Computed values

When gaseous InF3(NHMe2) (name: (dimethylamine)trifluoroindium) is calculated with G0W0@ωB97X-D3(BJ)//ωB97X-D3(BJ) (remark: not checked against measurements), the binding energy of occupied level 8 counted down from the HOMO, degenerate levels counted once is 15.6 eV, the binding energy of occupied level 9 counted down from the HOMO, degenerate levels counted once is 16.9 eV, the binding energy of occupied level 10 counted down from the HOMO, degenerate levels counted once is 17.7 eV, the binding energy of occupied level 11 counted down from the HOMO, degenerate levels counted once is 18.7 eV, the binding energy of occupied level 12 counted down from the HOMO, degenerate levels counted once is 22.8 eV and the binding energy of occupied level 13 counted down from the HOMO, degenerate levels counted once is 24.6 eV. When the reaction Ta-O-H* + SiCl4 → Ta-O-SiCl3* + HCl (next cycle's ligand exchange; following O-H* + TaCl5 → O-TaCl4* + HCl and then O-TaCl4* + H2O → O-TaCl3(OH)* + HCl and then O-TaCl3(OH)* + H2O → O-TaCl2(OH)2* + HCl and then O-TaCl2(OH)2* + H2O → O-TaCl(OH)3* + HCl and then O-TaCl(OH)3* + H2O → O-Ta(OH)4* + HCl; the grafted Ta is bonded to one O and one OH of the surface) on (101) face of α-cristobalite (SiO2) bearing 4.9 single silanols (≡Si–OH) per square nanometre (simulation cell of area 1.63 nm²) is calculated with RPBE//r2SCAN+rVV10 (remark: not checked against measurements), the initial-state adsorption energy ΔE_ads (negative if energetically favourable) is 0.64 eV, the net energy change from isolated reactants to isolated products is 0.24 eV, the reaction energy ΔE at the best site sampled, with reactants and products at infinite separation is -0.02 eV, the ΔE (separated reactants → adsorbed products, before desorption) is 0.35 eV and the ΔE for desorption of the volatile product is -0.11 eV. We ran rev-vdW-DF2 on an ordered monolayer of the phosphonic acid C6H7O3P (R-PO(OH)2 → RPO3H* + ½ H2, R = phenyl) on bare RuAl(110) surface (packing density 3.99 molecules/nm², 2 per supercell) (remark: this kind of calculation missed its lab check; r2SCAN+rVV10's magnetism here may be an artefact) and found that its coating thickness t (highest atom of the surface before coating to highest atom of the monolayer, H ignored) is 6.9 Å. When an O atom (bonded to 2 Ga and 1 Zn; 2.56 Å from the defect) at an O vacancy holding one H (charge -1; as H on metal; the missing O was bonded to 2 In, 1 Ga and 1 Zn; nearest metals In at 1.7 Å, Ga at 2.0 Å, In at 2.4 Å, Zn at 2.7 Å and Zn at 3.4 Å) in low-density amorphous InGaZnO4 (4.75 g/cm³) is calculated with r2SCAN meta-GGA (remark: not checked against measurements; a learned potential made the glass; it may ionize in a larger cell; metals trap two of the electrons, and in HSE06 such forms are almost never as stable as charge +1; without the cell's charged background, about 0.2 eV higher per unit of positive charge; with the core hole its sign may differ), the initial-state O 1s core-level binding energy shift relative to the O average in the defect-free film is 0.44 eV and the initial-state O 1s core-level binding energy shift relative to the same atom in the defect-free structure is -0.13 eV. We ran HSE06-D3(BJ)//r2SCAN+rVV10 on the etch step (*Ge)(*GeH)2Ge• + CF4(g) → (*Ge)(*GeH)2GeF + CF3(g) (the dangling bond taking F from CF4) on (110) surface of germanium with every outermost atom terminated by a single hydrogen atom (in-plane cell area of 1.36 nm²) (remark: its k-points omit Γ, so the gap may be too wide) and found that its E_LUMO of the reacted slab (E_vac = 0, any gas product removed) is -2.88 eV. When one Ne atom in Y2Si2O7 in non-crystalline form (at one cell's bottleneck, in a ring of 2 Y, 2 Si and 4 O atoms, centred 1.53 Å from the nearest atom of the undisturbed glass, closest contact Ne to O 2.32 Å) is calculated with rev-vdW-DF2 on r2SCAN+rVV10 geometries (remark: not checked against measurements; a learned potential made the glass; bonds of the glass change), the permeation activation energy EP (maximum along the most favorable pathway through the glass, measured from the free gas) is 2.25 eV and the bottleneck energy of the easiest diffusion path through the glass, relative to the most stable site is 2.19 eV. We ran HSE06 hybrid DFT on an Ir dopant on an Al site in monoclinic ordered Sc0.125Al0.875N (space group Cm, No. 8) (ordered compound, not a random alloy, Wyckoff site 2a, 4 × N at d_avg = 1.91 Å, Δμi = 0 for every element i (relative to the pure element)) (remark: a hybrid suits this metal reservoir poorly; not checked against measurements) and found that its formation energy ΔEf with the Fermi level at the center of the bandgap is 6.76 eV, its favoured charge state with the Fermi energy at the middle of the band gap is 0.00 e, its E_form at the VBM (q = +2) is 2.83 eV, its E_form at the VBM (q = +1) is 4.38 eV, its E_form at the VBM (q = 0) is 6.76 eV and its E_form at the VBM (q = -1) is 9.98 eV. When the formation of Cl⁻ and neutral TiCl3(thf) by DEA to TiCl4(thf) in the gas phase (thf: tetrahydrofuran) is calculated with ωB97M-V//ωB97X-D3(BJ) (remark: not checked against measurements), the thermochemical reaction threshold ΔE(0 K) is -0.73 eV.